First-principles data

Crystal, Space group, Case, Theory, Result
BaZrN2, P4/nmm, (001) surface, r2SCAN meta-GGA, IP 2.2 eV
CaNiSi3, "I4mm, #107", -, r2SCAN meta-GGA, net spin moment 0.0 Bohr magnetons per atom
Li2PbF6, "P-31m, #162", -, r2SCAN meta-GGA, net spin moment 0.0 Bohr magnetons per atom
Be2TeS, "I-42d, #122", -, r2SCAN+rVV10, cell volume per atom 18 Å^3/atom
CdInSbTe, "R3m, #160", (11-20) surface, r2SCAN+rVV10, surface energy σ 0.5 J m-2
Ba3(AsO4)2, R-3m, -, HSE06 hybrid DFT, calculated band gap 6.3 eV
BaAu, "Pnma, #62", (101) surface, r2SCAN meta-GGA, electron work function 2.2 eV
Ca2BiMnO6, "Cmc21, #36", -, HSE06 hybrid DFT, calculated minimum direct energy gap 3.30 eV; density 4.97 g/cc; energy relative to competing phases 33 meV/atom
SrCaMgAs2, "Cmc21, #36", -, "diffusion Monte Carlo on cohesion (with LDA's fixed nodes, against r2SCAN+rVV10)", cohesive energy correction ΔE_coh from diffusion quantum Monte Carlo -0.30 eV per atom
V8MoTc2, C2/m, (102) surface, r2SCAN meta-GGA, electron work function 4.0 eV
Bi3Ir3O11, "Pn-3, #201", (111) surface, r2SCAN meta-GGA, electron work function 5.4 eV
CaGaAs, "Pnma, #62", -, r2SCAN meta-GGA, cell volume per atom 23 Å^3/atom